Simulation summary

Compound, Space group, Case, Functional, Remark, Result
dissociation of SiH2I2* into SiH2I* and I* on the Si-terminated (112) surface of tetragonal MoSi2 precovered with 5.6 I atoms/nm², -, surface cell area 1.24 nm², r2SCAN+rVV10//rev-vdW-DF2, "the same calculation in rev-vdW-DF2 missed its lab check on clean surfaces' barriers; the barrier may be far too high, as the path may not begin at the reactant's lowest pose; the surface itself rearranges; the layer rearranges into a higher form than its reference, and a lower one may exist; the search may have missed a lower arrangement of the layer", energy of the transition state relative to the gas-phase reactant 0.85 eV
α-quartz silica, "P3_221, no. 154", "aluminum-tin pair (Al_Si–Sn_Si), charge +1, spin 1, about C1 symmetry, nucleus: O with 1 Si at 1.61 Å and 1 Al at 1.67 Å, 2.83 Å from the atom with the most spin", HSE06 hybrid DFT, "HSE06, which gave the structure, may spread the hole too far", isotropic ¹⁷O hyperfine coupling a -3.48 MHz; axial ¹⁷O hyperfine coupling b (A∥ = a + 2b) -7.23 MHz; quadrupole coupling eQVzz/h of ¹⁷O -3.11 MHz; field-gradient asymmetry η 0.85; net spin on the atom (in its Voronoi cell) 0.105 electrons; net s spin on the atom (in its PAW sphere) 0.002 electrons